Simulation summary

We ran PBE on MnPCl8 (P4_2/n, no. 86) and found that its magnetic moment is 0.4 μB per atom.
We ran r²SCAN on Ti4Au4N3 (R-3m, no. 166) and found that its magnetic moment is 0.0 μB per atom.
We ran HSE06 on LiGaSi2N4 (I-4, no. 82) and found that its average volume per atom is 10 Å³ per atom.
When CsKF2 (Fd-3m) is calculated with r2SCAN+rVV10, the theoretical density is 3.94 g cm⁻³ and the crystal binding energy relative to isolated atoms is 3.79 eV per atom.